DFT results

We ran GFN1-xTB (tight binding) on monoclinic B4PN3 in Cm, monoclinic and found that its Vickers hardness (empirical estimate) is 35.35 GPa, its longitudinal speed of sound in a polycrystal is 13.58 km/s, its transverse speed of sound in a polycrystal is 8.489 km/s and its elastic Debye temperature is 1427 K.